First-principles data

DFT-LDA gives RuIr3 intermetallic (Pm-3m) an electronic density of states near the Fermi level (within about 0.4 eV) of 0.907 states/eV per atom. HSE06 hybrid DFT gives BaCu intermetallic (P63/mmc) an electronic density of states near the Fermi level (within about 0.4 eV) of 0.624 states/eV per atom. rSCAN gives aluminum indium arsenide (AlIn2As3) (P6322) an electronic density of states near the Fermi level (within about 0.4 eV) of 0.358 states/eV per atom and a mixing energy relative to AlAs and InAs in the P63/mmc structure of 62.27 meV atom⁻¹. DFT (PBEsol) gives Pt8Cu2ZnHg (I4/mmm) an electronic density of states near the Fermi level (within about 0.4 eV) of 0.936 states/eV per atom, a Voigt–Reuss–Hill shear modulus of 66.98 GPa, a polycrystalline Young's modulus (Hill) of 183.4 GPa, an elastic stiffness coefficient c11 of 299.0 GPa, an elastic stiffness coefficient c12 of 211.8 GPa and an elastic stiffness coefficient c13 of 197.1 GPa. r2SCAN+rVV10+SOC predicts that Hf3Ti3Mo2WCu3 (Imm2) has an electronic density of states near the Fermi level (within about 0.4 eV) of 0.705 states/eV per atom. DFT (PBEsol) predicts that Co3NiAl8 intermetallic (Pm-3m) has an electronic density of states near the Fermi level (within about 0.4 eV) of 0.575 states/eV per atom, a maximum zone-centre vibrational frequency of the computational cell of 342.3 cm-1 and a mixing energy relative to CoAl2 and NiAl2 in the Fm-3m structure of 0.377 meV atom⁻¹. HSE06 hybrid DFT gives zirconium silicide (ZrSi) (P21/m) an electronic density of states near the Fermi level (within about 0.4 eV) of 0.263 states/eV per atom. r2SCAN meta-GGA predicts that Cu2GeSeTe2 (Cmc21) has an electronic density of states near the Fermi level (within about 0.4 eV) of 0.232 states/eV per atom. r2SCAN meta-GGA predicts that TaSnS2Se2 (C2/m) has an electronic density of states near the Fermi level (within about 0.4 eV) of 0.305 states/eV per atom. r2SCAN+SOC predicts that CdSnGePAs (P1) has an electronic density of states near the Fermi level (within about 0.4 eV) of 0.080 states/eV per atom. DFT (PBEsol) gives oP10-CrB4 an electronic density of states near the Fermi level (within about 0.4 eV) of 0.117 states/eV per atom, a Voigt–Reuss–Hill shear modulus of 273.6 GPa, a polycrystalline Young's modulus (Hill) of 622.0 GPa, a maximum zone-centre vibrational frequency of the computational cell of 954.8 cm-1, a polycrystalline Poisson's ratio ν (Hill average) of 0.137 and a longitudinal sound speed in the polycrystalline material of 12.18 km s⁻¹. PBEsol+SOC gives Mg4Mn4Si3Ge (I4mm) (remark: not the ground state) an electronic density of states near the Fermi level (within about 0.4 eV) of 0.567 states/eV per atom, a maximum local spin moment of 2.047 μB and a highest atom-resolved orbital moment mL in absolute value of 0.023 μB. rev-vdW-DF2 gives Mg4Au4Al3Ga intermetallic (P-43m) an electronic density of states near the Fermi level (within about 0.4 eV) of 0.384 states/eV per atom. DFT (PBEsol) gives La2AlGa (Pm) an electronic density of states near the Fermi level (within about 0.4 eV) of 1.139 states/eV per atom, a maximum zone-centre vibrational frequency of the computational cell of 286.9 cm-1 and a mixing energy relative to LaGa and LaAl in the Cmcm structure of -6.466 meV atom⁻¹. DFT (PBEsol) predicts that Sn3Ge2CPb2 (R3m) has an electronic density of states near the Fermi level (within about 0.4 eV) of 0.261 states/eV per atom, a Voigt–Reuss–Hill shear modulus of 19.45 GPa, a polycrystalline Young's modulus (Hill) of 50.94 GPa, an elastic stiffness coefficient c11 of 71.40 GPa, an elastic stiffness coefficient c12 of 32.66 GPa and an elastic stiffness coefficient c13 of 26.70 GPa. r2SCAN meta-GGA gives calcium niobium oxide (CaNbO3) (I4/mcm) an electronic density of states near the Fermi level (within about 0.4 eV) of 0.312 states/eV per atom. HSE06 hybrid DFT gives Co4NiPtGa6 intermetallic (I4/mmm) an electronic density of states near the Fermi level (within about 0.4 eV) of 0.214 states/eV per atom and a maximum zone-centre vibrational frequency of the computational cell of 291.2 cm-1. HSE06 hybrid DFT predicts that iron bismuth arsenide (Fe4BiAs) (Imma) has an electronic density of states near the Fermi level (within about 0.4 eV) of 0.315 states/eV per atom, a DOS spin polarization near EF of -20.46 % and a maximum local spin moment of 3.216 μB. DFT-LDA gives Ni3PtAu4 (R-3m) an electronic density of states near the Fermi level (within about 0.4 eV) of 1.349 states/eV per atom, a DOS spin polarization near EF of -33.97 % and a maximum local spin moment of 0.362 μB. r2SCAN-L predicts that NbNi2Al3 intermetallic (P4/mmm) has an electronic density of states near the Fermi level (within about 0.4 eV) of 0.434 states/eV per atom. DFT-LDA gives ZrMn3CoCu intermetallic (R3m) an electronic density of states near the Fermi level (within about 0.4 eV) of 1.290 states/eV per atom and a maximum local spin moment of 0.001 μB. r2SCAN meta-GGA predicts that La2AlZn intermetallic (Cmmm) has an electronic density of states near the Fermi level (within about 0.4 eV) of 0.767 states/eV per atom and a maximum zone-centre vibrational frequency of the computational cell of 223.8 cm-1. AM05 gives ZrMn4Cu intermetallic (F-43m) an electronic density of states near the Fermi level (within about 0.4 eV) of 1.286 states/eV per atom. DFT (PBEsol) predicts that Ca4Ir2Pt2C3N (Fmmm) (at the lattice parameters of Sr4Ir2Pt2C3N) has an electronic density of states near the Fermi level (within about 0.4 eV) of 0.372 states/eV per atom.